| formula | symmetry | case | theory | remark | result |
|---|---|---|---|---|---|
| V_N + 2H defect close to the Si₃N₄/Si(001) interface | - | 2.1 Å into the amorphous Si3N4 from interface 1 | r2SCAN | one site in one model; shallow levels aren't counted; includes a wider rearrangement of the stack; the defect moves or rebonds away from this site | stable charge across the gap of Si -1 e |
| HF₂⁻ attack on the Si-O bond of the cluster Si(OH)₃-OC(O)CH₃ representing deposited SiO₂, aqueous phase | - | 3 further explicit waters, etchant at 1 mol/L, associative path | ωB97M-V/SMD//B3LYP-D4 | this method missed its lab check | electronic energy of the reactant complex relative to the separated reactants -60.4 kJ/mol; electronic energy of the first transition state relative to the separated reactants (Si-F forms and H transfer) -44.6 kJ/mol; electronic energy of the intermediate relative to the separated reactants (adduct) -79.5 kJ/mol; electronic energy of the second transition state relative to the separated reactants (Si-O breaks and H transfer) -69.0 kJ/mol; electronic energy of the product complex relative to the separated reactants -79.1 kJ/mol |
| ordered Hf₀.₅Zr₀.₅O₂ | Pc | substitutional La impurity at the Hf site next to a substitutional Ga impurity at the Hf site, polar orthorhombic phase, Hf and Zr in alternate (001) planes, charge -1, spin 1/2, about C1 symmetry, nucleus: La with 8 O at 2.31 to 2.93 Å, part of the defect, 4.48 Å from the atom with the most spin | PBEsol on HSE06 geometries | this charge is never the stable one; the isotropic part lacks core polarization | isotropic ¹³⁹La hyperfine coupling a 73.0 MHz; axial ¹³⁹La hyperfine coupling b (A∥ = a + 2b) 26.6 MHz |
| the reaction Rh(C2H4)2(Cp)* → Rh(C2H4)2* + (Cp)* on Rh(111) precovered with 10.2 O per nm² | - | 1.57 nm² cell | optB88-vdW//rev-vdW-DF2 | the same calculation in rev-vdW-DF2 missed its lab check on clean surfaces' barriers; includes a transfer of charge that depends on the cell, and is probably overstated; the barrier may be too high, as the path starts above the reactants' lowest state; DFT didn't follow the whole path | activation barrier from the adsorbed reactant 1.47 eV |
| nitrogen-doped diamond (Fd-3m, 3.12% of C sites substituted, 5.5×10²¹ cm⁻³) | - | periodic array of neutral dopants, at the undoped r2SCAN lattice, site symmetry 3m, no spin-orbit coupling | HSE06 on r²SCAN geometries | not checked against measurements; the valence band edge is ill-defined | shift on doping of the lowest level into which the valence band edge splits (minority spin) -0.211 eV; spectral weight of the lowest level into which the valence band edge splits (minority spin) 65 %; shift on doping of the second-lowest level into which the valence band edge splits (minority spin) 0.332 eV; spectral weight of the second-lowest level into which the valence band edge splits (minority spin) 29 % |
| bond scission of adsorbed SiHF that gives SiH* and F* on platinum (111) | - | - | harmonic transition-state theory on rev-vdW-DF2 | this method missed its lab check on barriers; the saddle has no imaginary mode on a rigid slab | log10 of the forward rate constant in s⁻¹ (200 °C) -6.1; log10 of the forward rate constant in s⁻¹ (300 °C) -2.8; log10 of the forward rate constant in s⁻¹ (400 °C) -0.6; log10 of the backward rate constant in s⁻¹ (300 °C, per site at unit coverages) 11.0 |
| second transition state in the aqueous cleavage of the B-O bond of BF2-OSi(OH)3 (a cluster model of borosilicate glass) by HF2⁻ with NH4⁺ | - | 3 further explicit waters, etchant at 1 mol/L, its parts already together, associative path; at this point: H transfer | B3LYP-D4/C-PCM | - | B-O distance (bond to the leaving group) 1.544 Å; magnitude of the imaginary frequency 104 cm-1 |
| rutile GeO₂ | P4₂/mnm | substitutional Fe impurity at the Ge site, charge 0, spin 1, about D2h symmetry, nucleus: O with 3 Ge at 1.88 to 1.91 Å, 3.93 Å from the atom with the most spin, mean of 8 alike | PBEsol on HSE06 geometries | - | isotropic ¹⁷O hyperfine coupling a -0.47 MHz; axial ¹⁷O hyperfine coupling b (A∥ = a + 2b) -0.45 MHz; quadrupole coupling eQVzz/h of ¹⁷O 7.78 MHz; net spin on the atom (in its Voronoi cell) 0.004 electrons |
| trigonal Te | P3121 | interstitial P | HSE06 | a lower state may be missing; a charge may not be stable; a further charge may be stable; this method missed its lab check | highest stable charge 3 e |
| α-Al₂O₃ | R3̄c | substitutional Ge impurity at the Al site next to a substitutional Cl impurity at the O site, charge +1, spin 1/2, about C1 symmetry, nucleus: Cl with 3 Al at 2.12 to 2.25 Å and 1 Ge at 2.38 Å, part of the defect, 2.38 Å from the atom with the most spin | PBEsol on HSE06 geometries | this charge is never the stable one | quadrupole coupling eQVzz/h of ³⁵Cl 13.2 MHz; net spin on the atom (in its Voronoi cell) 0.068 electrons |
| the reactant complex of the gas-phase protolysis RuCl4 + (CH3)2NNH2 → Ru(CH3N(CH3)NH)Cl3 + HCl | - | singlet | r²SCAN-D4//ωB97X-D3(BJ) | not checked against measurements; a ground state's spin is unsure | enthalpy at 298 K relative to the separated reactants -118.6 kJ/mol |
| Ir(111), with a quarter layer of O in fcc hollows (2×2) | - | band of the antisymmetric C-H stretch of CH3 bonded to C (2 modes per cell) at the reacting site after the step Ru(EtCp)2 → C14H17Ru* + H* (Ru(EtCp)2 dissociates at a C-H bond of an ethyl's CH3), 1.0 nm² cell | PBEsol | the product may have lower forms | mean length of the stretching bonds 1.103 Å |
| Cl_S-doped wurtzite CdS (P63mc, 1.39% of S sites, 2.8×10²⁰ cm⁻³) | - | periodic array of neutral dopants, at the undoped r2SCAN+rVV10 lattice, no spin-orbit coupling | TASK on r²SCAN geometries | the same calculation in HSE06 missed its lab check | Fermi level above the valence band edge 3.320 eV; rise of the absorption edge 0.627 eV; optical effective mass of the electrons 0.334 m_e; unscreened plasma energy 1.07 eV |
| first intermediate in the aqueous cleavage of the Si-O bond of Si(OH)3-OGe(OH)3 (a cluster model of SiGe's oxide) by H3PO4 with H3O⁺ | - | 3 further explicit waters, etchant at 1 mol/L, its parts already together, associative path; at this point: adduct | B3LYP-D4/C-PCM | - | Si-O distance (bond to the leaving group) 1.661 Å |
| NH₂/NH-terminated β-Si₃N₄(101̄0) (4.5 NH₂ nm⁻², 4.5 NH nm⁻²) | - | band of the Hf-Cl stretch of Cl bonded to Hf (mixed with the wag of NH2 bonded to Si; the higher in wavenumber of 2 such; 2 modes per cell) at the reacting site after the step N-H* + HfCl4 → N-HfCl3* + HCl, 1.3 nm² cell | PBEsol | the product may have lower forms | mean length of the stretching bonds 2.317 Å |
| La on Hf's site near the interface of monoclinic HfO2(001) on amorphous SiO2 | - | 0.9 Å into the monoclinic HfO2 from interface 2, at a site bonded to 7 O | HISS | one site in one model; a metastable level in HSE06; the same calculation in HSE06 missed its lab check | transition level above valence band of monoclinic HfO2 (0/-1) 2.04 eV |